{"formula": "protactinium nickel silicide (PaNi2Si2)", "sg": "I4/mmm, tetragonal", "case": "H at an interstitial site", "xc": "r2SCAN meta-GGA", "H binding energy (one added atom) [eV]": -0.36, "relaxation volume Ω_rel of an interstitial hydrogen atom [Å^3]": 2.3, "M_tot(host cell + one H atom) − M_tot(host cell) [μ_B]": 0.00}
{"formula": "gadolinium rhodium aluminum silicide (GdRhAl4Si2)", "sg": "P4/mmm, tetragonal", "case": "H at an interstitial site", "xc": "r2SCAN meta-GGA", "H binding energy (one added atom) [eV]": -0.62, "relaxation volume Ω_rel of an interstitial hydrogen atom [Å^3]": 3.0, "M_tot(host cell + one H atom) − M_tot(host cell) [μ_B]": 0.07}